Calculated properties

When tetragonal SrAgIn₆ (#123) is calculated with r²SCAN, the worst-axis ρ_0λ is 31.6 ×10⁻¹⁶ Ω m². We ran r²SCAN on orthorhombic LaZn₂ (#74) and found that its worst-axis ρ_0λ is 15.3 ×10⁻¹⁶ Ω m². When monoclinic BaSr₂Ir (#8) is calculated with r²SCAN+rVV10, the worst-axis ρ_0λ is 48.5 ×10⁻¹⁶ Ω m². We ran r²SCAN on monoclinic Zr₈N₇ (#12) and found that its worst-axis ρ_0λ is 21.1 ×10⁻¹⁶ Ω m². We ran r²SCAN on orthorhombic Co₂Ni₅Cu (#71) and found that its worst-axis ρ_0λ is 13.7 ×10⁻¹⁶ Ω m² and its transport spin polarization P_t is 71 %. We ran r²SCAN on TiRhGa5 (P4/mmm) and found that its worst-axis ρ_0λ is 21.2 ×10⁻¹⁶ Ω m². When trigonal KCdZnF₆ (#149) is calculated with r²SCAN, the worst-axis ρ_0λ is 619 ×10⁻¹⁶ Ω m² and the transport spin polarization P_t is -100 %. We ran r²SCAN on monoclinic Sc₃SbSe₂ (#15) and found that its worst-axis ρ_0λ is 21.8 ×10⁻¹⁶ Ω m². When ScTa2B6 (P6/mmm) is calculated with r²SCAN, the worst-axis ρ_0λ is 10.5 ×10⁻¹⁶ Ω m². We ran r²SCAN on Sr12RhPd6 (R-3) and found that its worst-axis ρ_0λ is 51.0 ×10⁻¹⁶ Ω m². When tetragonal NbVRh₆ (#123) is calculated with r²SCAN, the worst-axis ρ_0λ is 11.1 ×10⁻¹⁶ Ω m². When orthorhombic MgCoIn₂ (#44) is calculated with r²SCAN, the worst-axis ρ_0λ is 31.3 ×10⁻¹⁶ Ω m². We ran r²SCAN on Zr8Fe2Rh (C2/m) and found that its worst-axis ρ_0λ is 54.7 ×10⁻¹⁶ Ω m². We ran r²SCAN on orthorhombic Ce₃Ni₂Sn₇ (#65) and found that its worst-axis ρ_0λ is 60.2 ×10⁻¹⁶ Ω m² and its transport spin polarization P_t is -17 %. We ran r²SCAN on monoclinic VPd₈In₂ (#12) and found that its worst-axis ρ_0λ is 24.4 ×10⁻¹⁶ Ω m². We ran r²SCAN on monoclinic ordered Au₃In₀.₅Al₁.₅ (#11) and found that its worst-axis ρ_0λ is 22.9 ×10⁻¹⁶ Ω m². When tetragonal Mg₅PtZn₄ (#123) is calculated with r²SCAN, the worst-axis ρ_0λ is 16.8 ×10⁻¹⁶ Ω m². We ran r²SCAN on tetragonal Sc₅Ru₄Pd (#123) and found that its worst-axis ρ_0λ is 12.7 ×10⁻¹⁶ Ω m². When rhombohedral Sr₃LaRh₈ (#160) is calculated with r²SCAN, the worst-axis ρ_0λ is 12.3 ×10⁻¹⁶ Ω m². When orthorhombic NpMoC₂ (#62) is calculated with r²SCAN, the worst-axis ρ_0λ is 44.0 ×10⁻¹⁶ Ω m². We ran r²SCAN on tetragonal RhPt₂Au (#123) and found that its worst-axis ρ_0λ is 9.97 ×10⁻¹⁶ Ω m² and its transport spin polarization P_t is 9 %. When Ta4RhPt3 (C2/m) is calculated with r²SCAN, the worst-axis ρ_0λ is 10.7 ×10⁻¹⁶ Ω m². We ran r²SCAN on hexagonal Ta₂Ni₃Ga (#194) and found that its worst-axis ρ_0λ is 13.4 ×10⁻¹⁶ Ω m² and its transport spin polarization P_t is 7 %. We ran r²SCAN on Pd8In2P (P4/mmm) and found that its worst-axis ρ_0λ is 35.2 ×10⁻¹⁶ Ω m².